HSE06 on r2SCAN geometries predicts that an In atom (bonded to 4 O at 2.01 to 2.17 Å) in reduced-density amorphous InGaZnO4 (ρ = 5.24 g cm⁻³) (defect-free, quenched sample 2) (remark: such values missed their lab check, which had only other elements; a learned potential made the glass) has a quadrupole coupling C_Q of ¹¹⁵In of 289 MHz.